DFT results

Calculations on a (101) slab of ZnGeN2 (I-42d) (half a layer of N termination above Zn, from the bulk band edges) with DFT-r2SCAN yield an ionization potential of 6.26 eV.